With MACE-MPA-0 (machine-learned potential), we obtain for Hf5Nb3In4 (space group Cm) (remark: doubtful: it relaxed to a cell whose proportions differ from the given one's by over 8%) a formation energy of -0.1 eV/atom.

With SCAN+rVV10, we obtain for a (010) film of HfIn2 (about 14 Å thick, with Cd for the outermost In) a work function φ of 4.3 eV.

With HLE17, we obtain for tetragonal CoPt2Cu(110) surface (space group No. 123) (7.6 Å slab) a magnetic moment of 0.7 Bohr magnetons per atom.

With r²SCAN+rVV10, we obtain for rhombohedral Hf2ZrTiN4(11-20) surface (space group No. 166) (6.3 Å slab) (remark: doubtful) an electronic density of states near the Fermi level (within about 0.2 eV) of 0.511 states/eV per atom.

Calculations on monoclinic Tl4ZrTe4(110) surface (space group No. 12) (16.2 Å slab) with r²SCAN+rVV10 yield an ionization potential of 4.7 eV.

Calculations on tetragonal FeCu4Se4 (space group No. 121) with MACE-MPA-0 (machine-learned potential) yield an elastic constant C44 of 34.46 GPa, a largest normal-mode wavenumber at the simulation cell's Brillouin-zone center of 211.8 cm^-1, a polycrystalline Poisson's ratio ν (Hill average) of 0.290, an isotropic aggregate V_P of 3.888 km/s, a polycrystalline transverse sound velocity of 2.115 km/s and a θ_D from the mean sound velocity of 259.6 K.

Calculations on a neutral N interstitial in trigonal YNb3Fe8 (space group No. 156) (36-atom cell, chemical potentials of the pure elements) with r2SCAN yield a formation energy E_f of -1.3 eV.

With HSE06, we obtain for delafossite SmCuO2 a calculated band gap of 0.0 eV.

Calculations on MgZnSe2 (space group Pmc21) with WC yield a calculated band gap of 1.7 eV.

Calculations on Ta substituting for Y in CaYPd4Al2 (space group P-6m2) (1 in 4) with TPSS yield an electronic density of states near the Fermi level (within about 0.4 eV) of 0.529 states/eV per atom.

With r²SCAN+SOC, we obtain for a neutral Ti vacancy defect in trigonal Ti2W (space group No. 164) (27-atom supercell, Ti-rich conditions) a formation energy E_f of 2.9 eV.

With PBEsol, we obtain for trigonal Ti2TaNbC2 (space group No. 156) an electronic density of states near the Fermi level (within about 0.4 eV) of 0.730 states/eV per atom.

Calculations on a N dopant on an O site in rhombohedral RaB2SnO6 (space group No. 148) (1 out of 18) with PBEsol yield a substitutional energy of 4.8 eV.

With LDA, we obtain for Hf substituting for Ti (next to 4 Pt, 4 Ti and 4 Zn) in Ti3Pt2Zn (space group Pmma) (1 in 12) an electronic density of states near the Fermi level (within about 0.4 eV) of 0.965 states/eV per atom.

Calculations on cubic MgGa3(111) surface (space group No. 221) (7.2 Å slab) with WC (remark: doubtful: the k-mesh, or the interpolation on it, may be too coarse) yield an electronic density of states near the Fermi level (within about 0.2 eV) of 0.490 states/eV per atom.

With HISS, we obtain for tetragonal ordered Hf0.8Ti0.2Zn(101) surface (space group No. 123) (12.6 Å slab) an E_surf of 2.1 J/m2.

Calculations on tetragonal TiAuAl (space group No. 107) with r²SCAN+rVV10 yield an electronic density of states near the Fermi level (within about 0.2 eV) of 0.500 states/eV per atom and a mean magnitude of the group velocity on the Fermi surface of 4.366 10⁵ m/s.

Calculations on InAlSeS (space group Cm) with SevenNet-0 (machine-learned potential) (remark: doubtful: the cell and its end members may not have kept one structure) yield an excess enthalpy over a mechanical mixture of C2/m InAlS2 and C2/m InAlSe2 of -1.995 meV atom⁻¹.

Calculations on a Pt dopant on a Ru site in filled skutterudite LaRu4As12 (space group No. 204) (1 out of 8) with HSE06 (remark: doubtful: it includes the strain energy of another functional's geometry) yield a substitutional energy of -1.1 eV.

Calculations on trigonal ordered AlAs0.25Sb0.75(11-20) surface (space group No. 156) (4.3 Å slab) with r2SCAN yield an E_surf of 0.5 J/m2.

When Co (Fm-3m) is measured, a = 3.561 Å (cubic). Calculations on cubic Co (space group No. 225) with r2SCAN yield a unit-cell edge length a of 10.54 Å.

With r2SCAN, we obtain for monoclinic MnCu2Zn6(001) surface (space group No. 12) (11.3 Å slab) (remark: not the ground state) a magnetic moment of 0.4 Bohr magnetons per atom.

Calculations on a Cd dopant on a Sc site in monoclinic Na3ScF6 (1 out of 4) with BLYP (remark: doubtful: it includes the strain energy of another functional's geometry) yield a substitutional energy of 10.3 eV.

Calculations on an As dopant on a Se site (next to 6 Sn) in trigonal SrSn2Se3 (space group No. 164) (1 out of 12) with r2SCAN yield a substitutional energy of 1.4 eV.